Simulation summary

We ran r2SCAN on Al₄SnO₈ (C2/m) and found that its bulk modulus is 162 GPa.